Computed values

Within r²SCAN, a ZrFe2 contact to 3C-SiC(100) is found to have an interface energy of 1.94 J/m².